DFT results

Within PBEsol+DMFT at 600 K with a fixed double counting, paramagnetic, CrRh4 in R-3m (double counting: fixed, bands: pbesol, kelvin: 600) is found to have a DMFT-calculated electronic gap of the paramagnet of 0.0 eV, a DFT+DMFT mass enhancement factor of 1.52, a DMFT-calculated electronic heat capacity coefficient per f.u. of 23.2 mJ/(mol K²), a long-time μ_loc (DMFT) of 1.18 Bohr magnetons and an instantaneous local moment (DFT+DMFT) of 2.48 Bohr magnetons.
Ta2Cr2C3 in R-3m (double counting: fixed, bands: pbesol, kelvin: 600) was studied in PBEsol+DMFT at 600 K with a fixed double counting, paramagnetic, where its DMFT-calculated electronic gap of the paramagnet equals 0.0 eV, its DFT+DMFT mass enhancement factor equals 1.85, its DMFT-calculated electronic heat capacity coefficient per f.u. equals 16.3 mJ/(mol K²), its long-time μ_loc (DMFT) equals 0.81 Bohr magnetons and its instantaneous local moment (DFT+DMFT) equals 2.19 Bohr magnetons.
NaNbTe2 in R-3m (double counting: fixed, bands: pbesol, kelvin: 600) was studied in PBEsol+DMFT at 600 K with a fixed double counting, paramagnetic, where its DMFT-calculated electronic gap of the paramagnet equals 0.0 eV, its DFT+DMFT mass enhancement factor equals 1.50, its DMFT-calculated electronic heat capacity coefficient per f.u. equals 6.3 mJ/(mol K²), its maximum persistent local magnetic moment along one axis in the paramagnetic state (DMFT) equals 0.70 Bohr magnetons and its max. local √⟨m_z²⟩ (DMFT) equals 1.98 Bohr magnetons.
Sc3MnC4 in Immm (double counting: fixed, bands: pbesol, kelvin: 600) was studied in PBEsol+DMFT at 600 K with a fixed double counting, paramagnetic, where its DMFT-calculated electronic gap of the paramagnet equals 0.0 eV, its DFT+DMFT mass enhancement factor equals 2.68, its DMFT-calculated electronic heat capacity coefficient per f.u. equals 30.0 mJ/(mol K²), its maximum persistent local magnetic moment along one axis in the paramagnetic state (DMFT) equals 1.56 Bohr magnetons and its max. local √⟨m_z²⟩ (DMFT) equals 2.40 Bohr magnetons.
Within PBEsol+DMFT at 600 K with a fixed double counting, paramagnetic, SmCrCoSi2 in P4/nmm (double counting: fixed, bands: pbesol, kelvin: 600) (remark: 4f levels left out; 4f moments left out) is found to have a DMFT-calculated electronic gap of the paramagnet of 0.0 eV, a long-time μ_loc (DMFT) of 2.63 Bohr magnetons and an instantaneous local moment (DFT+DMFT) of 3.17 Bohr magnetons.
Within PBEsol+DMFT at 600 K with a fixed double counting, paramagnetic, LaMo4Sb12 in Im-3 (double counting: fixed, kelvin: 600) is found to have a DMFT-calculated electronic gap of the paramagnet of 0.0 eV, a long-time μ_loc (DMFT) of 1.40 Bohr magnetons and an instantaneous local moment (DFT+DMFT) of 2.22 Bohr magnetons.
ZrMoN in P4/nmm was studied in r2SCAN+DMFT at 600 K with a fixed double counting, paramagnetic, where its DMFT-calculated electronic gap of the paramagnet equals 0.0 eV, its DFT+DMFT mass enhancement factor equals 1.06, its DMFT-calculated electronic heat capacity coefficient per f.u. equals 2.6 mJ/(mol K²), its max. local √⟨m_z²⟩ (DMFT) equals 1.72 Bohr magnetons and its maximum persistent local magnetic moment along one axis in the paramagnetic state (DMFT) equals 0.00 Bohr magnetons.
Within r2SCAN+DMFT at 600 K with a fixed double counting, paramagnetic, Ni6PdPt in Fm-3m (double counting: fixed, bands: r2scan, kelvin: 600) is found to have a DMFT-calculated electronic gap of the paramagnet of 0.0 eV, a maximum persistent local magnetic moment along one axis in the paramagnetic state (DMFT) of 0.31 Bohr magnetons and a max. local √⟨m_z²⟩ (DMFT) of 1.03 Bohr magnetons.
Mo6FeCo2B6 in Immm (double counting: fixed, bands: r2scan, kelvin: 600) was studied in r2SCAN+DMFT at 600 K with a fixed double counting, paramagnetic, where its DMFT-calculated electronic gap of the paramagnet equals 0.0 eV, its DFT+DMFT mass enhancement factor equals 1.26, its DMFT-calculated electronic heat capacity coefficient per f.u. equals 25.5 mJ/(mol K²), its maximum persistent local magnetic moment along one axis in the paramagnetic state (DMFT) equals 0.37 Bohr magnetons and its max. local √⟨m_z²⟩ (DMFT) equals 1.77 Bohr magnetons.
Within r2SCAN+DMFT at 600 K, paramagnetic, Cu5FeRh6O13 in P-6m2 (double counting: following, kelvin: 600) is found to have a DMFT-calculated electronic gap of the paramagnet of 1.5 eV, a maximum persistent local magnetic moment along one axis in the paramagnetic state (DMFT) of 4.58 Bohr magnetons and a max. local √⟨m_z²⟩ (DMFT) of 4.62 Bohr magnetons.
VSi6C6HS2 in P3m1 (double counting: fixed, bands: r2scan, kelvin: 600) was studied in r2SCAN+DMFT at 600 K with a fixed double counting, paramagnetic, where its DMFT-calculated electronic gap of the paramagnet equals 0.0 eV, its DFT+DMFT mass enhancement factor equals 1.26, its DMFT-calculated electronic heat capacity coefficient per f.u. equals 7.3 mJ/(mol K²), its maximum persistent local magnetic moment along one axis in the paramagnetic state (DMFT) equals 0.30 Bohr magnetons and its max. local √⟨m_z²⟩ (DMFT) equals 1.79 Bohr magnetons.
Within PBEsol+DMFT at 600 K, paramagnetic, CaYTiNbO6 in Cc (double counting: following, bands: pbesol, kelvin: 600) is found to have a DMFT-calculated electronic gap of the paramagnet of 0.0 eV, a DFT+DMFT mass enhancement factor of 2.21, a DMFT-calculated electronic heat capacity coefficient per f.u. of 38.1 mJ/(mol K²), a maximum persistent local magnetic moment along one axis in the paramagnetic state (DMFT) of 0.76 Bohr magnetons and a max. local √⟨m_z²⟩ (DMFT) of 1.60 Bohr magnetons.
FeCo2Pd2Pt in Amm2 (j: 0.7, double counting: fixed, bands: pbesol, kelvin: 600) was studied in PBEsol+DMFT at 600 K with J = 0.7 eV and a fixed double counting, paramagnetic, where its DMFT-calculated electronic gap of the paramagnet equals 0.0 eV, its maximum persistent local magnetic moment along one axis in the paramagnetic state (DMFT) equals 2.72 Bohr magnetons and its max. local √⟨m_z²⟩ (DMFT) equals 2.90 Bohr magnetons.
D022 VPd3 in I4/mmm (double counting: fixed, kelvin: 600) was studied in PBEsol+DMFT at 600 K with a fixed double counting, paramagnetic, where its DMFT-calculated electronic gap of the paramagnet equals 0.0 eV, its DFT+DMFT mass enhancement factor equals 1.70, its DMFT-calculated electronic heat capacity coefficient per f.u. equals 14.3 mJ/(mol K²), its maximum persistent local magnetic moment along one axis in the paramagnetic state (DMFT) equals 0.90 Bohr magnetons and its max. local √⟨m_z²⟩ (DMFT) equals 2.15 Bohr magnetons.
Within PBEsol+DMFT at 600 K with a fixed double counting, paramagnetic, Ti2V5Al in P4/mmm is found to have a DMFT-calculated electronic gap of the paramagnet of 0.0 eV, a DFT+DMFT mass enhancement factor of 1.55, a DMFT-calculated electronic heat capacity coefficient per f.u. of 54.0 mJ/(mol K²), a max. local √⟨m_z²⟩ (DMFT) of 2.08 Bohr magnetons and a maximum persistent local magnetic moment along one axis in the paramagnetic state (DMFT) of 0.71 Bohr magnetons.
Within r2SCAN+DMFT at 600 K with a fixed double counting, paramagnetic, Cr3Fe3Si2B in P-62m (double counting: fixed, bands: r2scan, kelvin: 600) is found to have a DMFT-calculated electronic gap of the paramagnet of 0.0 eV, a long-time μ_loc (DMFT) of 0.96 Bohr magnetons and an instantaneous local moment (DFT+DMFT) of 2.1 Bohr magnetons.